- Mo(CH₂CHCH) adsorbate on Mo(110): rev-vdW-DF2 net adsorbate charge (Bader partitioning of the electron density) -1.00 e, ΔΦ_ads at an area of 1.12 nm² per adsorbate -0.66 eV, largest harmonic frequency of the adsorbed species 3035 cm-1
- zinc-blende GeSi (F-43m), Au on Ge's site: DD-RSH-CAM Au–Si nearest-neighbour bond length for charge +1 2.38 Å, distance of the Au atom from the lattice site, charge +1 0.16 Å, Au–Si nearest-neighbour bond length for charge 0 2.37 Å, distance of the Au atom from the lattice site, charge 0 0.14 Å, Au–Si nearest-neighbour bond length for charge -1 2.36 Å, distance of the Au atom from the lattice site, charge -1 0.09 Å
- amorphous mixed oxide of indium, gallium and zinc in the atomic proportions 2:1:1, O atom (bonded to 2 In and 1 Zn; to 2 In, 1 Ga and 1 Zn without the defect; 2.85 Å from the defect) at an O vacancy (charge +2; the missing O was bonded to 4 In; nearest metals In at 2.1 Å, In at 2.5 Å, In at 2.6 Å, In at 2.7 Å and Zn at 3.6 Å): DFT (r2SCAN) (remark: such values missed their lab check; a learned potential made the glass) C_Q (e²qQ/h) of ¹⁷O 3.15 MHz, electric field gradient asymmetry parameter 0.25
- amorphous InGaZnO4 of low density (4.75 g/cm³), Zn atom (with a share of the trapped electrons; neighbours O at 1.85 and 2.05 Å; nearest metal In at 2.53 Å; 2.18 Å from the defect) at an O vacancy (charge 0; the missing O was bonded to 1 In and 2 Zn; nearest metals In at 2.0 Å, Zn at 2.2 Å, Zn at 2.6 Å, Ga at 3.1 Å and Ga at 3.3 Å): HSE06 on r²SCAN geometries (remark: such values missed their lab check; a learned potential made the glass; includes a lasting rearrangement of the glass; the sign means little, as η is near 1) electric quadrupole interaction constant C_Q(⁶⁷Zn) 47.2 MHz, electric field gradient asymmetry parameter 0.91
- the gas-phase reaction HN(CH3)2 + cyclo[OSiH2OSiH2OSiH2] → CH3N(CH3)SiH2OSiH2OSiH2OH, second reactant: a molecular model of a siloxane ring of three Si; surface modeled: silica: transition-state theory with Eckart tunneling on ωB97M-V//ωB97X-D3(BJ) (remark: not checked against measurements) log₁₀ reaction probability per collision (100 °C, high-pressure limit) -16.9, log₁₀ reaction probability per collision (200 °C, high-pressure limit) -14.4, log₁₀ reaction probability per collision (300 °C, high-pressure limit) -12.7, log₁₀ reaction probability per collision (400 °C, high-pressure limit) -11.6
- amorphous mixed oxide of indium, gallium and zinc in the atomic proportions 1:3:6, Zn atom (bonded to 4 O; 2.47 Å from the defect) at interstitial H (charge +1; as a hydroxyl; nearest metals Zn at 2.5 Å, Zn at 2.5 Å, In at 2.7 Å, Ga at 2.9 Å and Zn at 3.0 Å): LAK on r²SCAN geometries (remark: such values missed their lab check; a learned potential made the glass; the structure isn't a minimum in HSE06; the sign means little, as η is near 1) electric quadrupole interaction constant C_Q(⁶⁷Zn) -26.4 MHz
- Mg₂Ni₃Si Laves phase, (0001) single crystal, in-plane transport perpendicular to [112̄0], fully diffuse surface scattering (p = 0): r²SCAN + a Boltzmann size-effect model (remark: not checked against measurements; its bulk resistivity comes from a calculation that missed its lab check) resistivity of a 5 nm wide square wire at 295 K 95.5 micro-ohm cm, resistivity of a 10 nm wide square wire at 295 K 60.0 micro-ohm cm, resistivity of a 20 nm wide square wire at 295 K 41.4 micro-ohm cm
- rhombohedral InGaZnO₄ (R3m) with Mg substituting for 11.1% of the Zn (1.4×10²¹ dopants per cm³), crystal with separate Ga and Zn layers, neutral dopants in a periodic supercell, undoped r2SCAN lattice parameters, without SOC: TASK on r²SCAN geometries (remark: not checked against measurements) impurity potential seen by electrons 1.51 eV from EC at a crystal momentum transfer of 0.73 Å⁻¹ (rms matrix element × V_cell) 21 eV Å³
- α-quartz SiO₂, F-Ge pair (F_O–Ge_Si), charge 0, spin 1/2, about C1 symmetry, nucleus: O with 1 Si at 1.60 Å and 1 Ge at 1.75 Å, 1.75 Å from the atom with the most spin: hybrid DFT (HSE06) atomic p spin population ρp (PAW sphere) 0.081 electrons
- wz-AlN with a cation-site In concentration of 33.3%, (0001) film, +1% biaxial strain, Al₃₂In₁₆N₄₈ SQS cell, homogeneous polarization switching via the h-BN-like structure: DFT-PBEsol (remark: the same calculation in r2SCAN+rVV10 missed its lab check; real films switch at far lower fields) forward intrinsic coercive field (maximum-slope estimate from the switching path) 34.3 MV/cm, ideal coercive field from the steepest point of the switching energy profile, backward 34.7 MV/cm
- wurtzite AlN (P63mc), Er on Al's site, neutral, 1e20 defects/cm³, averaged over directions: r²SCAN + T-matrix and Boltzmann transport (remark: this method missed its lab check) kL (T = 200 K) 144 W/m·K, kL (T = 400 K) 94.9 W/m·K, kL (T = 600 K) 70.4 W/m·K
- Al(NMe2)3 adsorbed on bare RuAl(110), molecular adsorption, coverage 1.00 nm⁻²: rev-vdW-DF2 (remark: the same calculation in r2SCAN+rVV10 missed its lab check; counts from the monomer, though the vapour can be largely dimers) Ead (negative values indicate attraction to the surface) -2.94 eV